Calculated properties

* PdNiSn (P2₁/m): r2SCAN volume 16 Å³/atom
* TiFeIrIn (F4̄3m): r2SCAN volume 15 Å³/atom